Calculated properties

At the EV93 level, the (001) surface of TaRh2 (I41/amd) (6.0 Å film) shows a density of states within about 0.2 eV of the Fermi level of 0.554 states/eV per atom.
According to r²SCAN, the tetragonal ULi4O5 (110) surface (I4/m, tetragonal) (film thickness 9.5 Å) has an electron affinity of 3.28 eV.